First-principles data

Q: What does PBEsol (partly with r2SCAN force constants) + T-matrix and Boltzmann transport give for C on Ga's site in zinc-blende GaAs [F-43m] (neutral, 1 unpaired electron, 1e20 defects/cm³) (remark: the same calculation in r2SCAN missed its lab check; leaves out scattering by the defect's spin or reorientation; the change in the bonds probably reaches beyond the atoms calculated; from a small supercell, whose images affect the defect strongly)?
A: The mean phonon relaxation rate due to defect scattering at 0.5 THz is 0.032 ns⁻¹, the mean phonon relaxation rate due to defect scattering at 1 THz is 0.59 ns⁻¹, the mean phonon relaxation rate due to defect scattering at 1.5 THz is 5.1 ns⁻¹, the mean phonon relaxation rate due to defect scattering at 2 THz is 27 ns⁻¹, the mean phonon relaxation rate due to defect scattering at 3 THz is 67 ns⁻¹ and the mean phonon relaxation rate due to defect scattering at 4 THz is 11 ns⁻¹.

Task: estimate the hybrid DFT (HSE06) result for Te-site CN substitutional in a freestanding trigonal-prismatic (2H) MoTe<sub>2</sub> monolayer (remark: such sites, shapes and spins missed their lab check).
Answer: net spin magnetic moment (q = +1) 0.0 μ_B

Q: What does r2SCAN on r2SCAN+rVV10 geometries give for a surface Si atom (bonded to 2 Ni and 2 Si, and to O of the adsorbate; 0.4 Å above the adsorbate-free surface's top heavy atom) beside intact adsorbed NO on clean (010)-oriented NiSi surface (Pnma convention, b shorter than a and c) (adsorbate coverage of 0.89 per nm²) (remark: the thin slab distorts; the surface is metastable, as it has a lower form; at best metastable, as a reacted form is lower)?
A: The ground-state Bader charge of Si is 1.08 e and the Bader charge on Si in the core-hole state, including the charge of the hole is 0.31 e.

Q: What does ωB97M-V//ωB97X-D3(BJ) give for electron-impact cracking of WOCl<sub>4</sub>(C<sub>2</sub>H<sub>4</sub>) gas to WOCl<sub>3</sub>(C<sub>2</sub>H<sub>4</sub>)⁺ + Cl + 2e⁻ (remark: not checked against measurements)?
A: The 0 K thermochemical threshold energy is 10.63 eV.

Q: What does HISS give for fluorine substituting for oxygen in amorphous indium zinc oxide with In:Zn = 1:1 (Fermi level at the conduction-band minimum, relative to ½F<sub>2</sub> and ½O<sub>2</sub>) (remark: a learned potential made the glass; not checked against measurements; some sites trap no further electrons)?
A: The root-mean-square deviation of the formation energy from its site average, charge +1 is 0.26 eV.

Task: estimate the r2SCAN-D4//ωB97X-D3(BJ) result for F⁻ formation from gaseous SiH<sub>2</sub>F<sub>2</sub> by electron-induced ion-pair dissociation, leaving SiH<sub>2</sub>F⁺ (remark: not checked against measurements).
Answer: 0 K thermochemical threshold energy 11.62 eV

Q: What does r2SCAN+rVV10 with PBEsol's Born charges and ε∞ give for the 8-formula-unit SrTiO<sub>3</sub> perovskite supercell with 4 Ba substituted for Sr (one quasi-random cell, stress-free, space group Cc, pseudocubic axes a ≤ b ≤ c, single domain at 0 K and fixed strain) (remark: this method missed its lab check; seems to include a switch that may be irreversible; the cell is polar, so this may be a frozen ferroelectric's response; omits the quantum motion that keeps real SrTiO3 non-polar)?
A: The secant permittivity along b between ±1 MV/cm is 260, the induced polarisation along the b axis at 1 MV/cm, in the stiffer sense is 7.06 μC/cm2, the stored energy density ∫E dP from 0 to 1 MV/cm along b, on the stiffer side of the P–E curve is 3.15 J/cm³, the P(1 MV/cm) − P(0) along the softer sense of b is 38.82 μC/cm2 and the energy storage density at 1 MV/cm along b, in the softer direction is 4.41 J/cm³.

Task: estimate the r2SCAN + T-matrix and Boltzmann transport result for the Zr<sub>Al</sub> defect in zinc-blende AlAs [F-43m] (charge state +1, free-carrier scattering neglected, defect concentration 1 × 10²⁰ cm⁻³) (remark: this method missed its lab check on dopants that give free carriers; the defect's scattering is probably a little low).
Answer: mean phonon relaxation rate due to defect scattering at 0.5 THz 0.055 ns⁻¹, mean phonon relaxation rate due to defect scattering at 1 THz 1.1 ns⁻¹, mean phonon relaxation rate due to defect scattering at 1.5 THz 12 ns⁻¹, mean phonon relaxation rate due to defect scattering at 2 THz 160 ns⁻¹, mean phonon relaxation rate due to defect scattering at 3 THz 77 ns⁻¹ and mean phonon relaxation rate due to defect scattering at 4 THz 58 ns⁻¹

Task: estimate the transition-state theory on CCSD(T)//PBE0-D3(BJ) result for the gas-phase reaction BiH2(NHtBu) → BiH2(NH2) + Me2C=CH2 (remark: not checked against measurements).
Answer: log10 k∞ (s⁻¹) at 200 °C -14.3, log10 k∞ (s⁻¹) at 300 °C -9.5 and log10 k∞ (s⁻¹) at 400 °C -6.0

Q: What does DFT (r2SCAN) give for a Zn atom (neighbours O at 1.88, 1.96, 2.03 and 2.06 Å; nearest metal Zn at 2.80 Å; 2.29 Å from the defect) at an O vacancy (charge +1; the missing O was bonded to 1 Ga and 3 Zn; nearest metals Zn at 1.8 Å, Zn at 2.1 Å, Zn at 2.3 Å, Ga at 2.7 Å and Zn at 2.9 Å) in amorphous multicomponent oxide with In, Ga and Zn cations in a mole ratio of 1:3:6 (remark: not checked against measurements; a learned potential made the glass; the isotropic part lacks core polarization; this form is never the stable one in HSE06)?
A: The contact hyperfine coupling to the Zn-67 nucleus is -4.5 MHz, the smallest-magnitude ⁶⁷Zn A-tensor principal component is -3.7 MHz, the intermediate-magnitude principal value of the ⁶⁷Zn hyperfine tensor is -4.4 MHz and the largest-magnitude principal value of the ⁶⁷Zn hyperfine tensor is -5.3 MHz.

Task: estimate the DD-r2SCAN + one-dimensional multiphonon theory with HSE06 coupling result for the H<sub>i</sub> defect in 4H-SiC (total magnetization (μB): 1 for q = 0, 0 for q = -1, metastable minimum for q = -1) (remark: one charge is never the lowest (negative U); from an extrapolated curve; other routes probably dominate; such values missed their lab check badly, and real capture can be far faster).
Answer: direct multiphonon-emission cross section for valence-band hole capture at room temperature, q = -1 1.3e-19 cm²

Q: What does HSE06-D3(BJ)//r2SCAN+rVV10 give for the reaction O-H* + Ru(EtCp)2 → O-Ru(EtCp)* + EtCpH (Ru(EtCp)2 = bis(ethylcyclopentadienyl)ruthenium) at a full inhibitor layer of butanethiol (bound by BuSH + OH* → C4H9S* + H2O; 3.3 per nm²) on amorphous HfO<sub>2</sub> with 6.7×10¹⁴ OH/cm² (in-plane cell area 1.19 nm²) (remark: not checked against measurements; one patch of a glass that a learned potential made; the separated products may be too high)?
A: The E(separated products) − E(separated reactants) is 1.08 eV.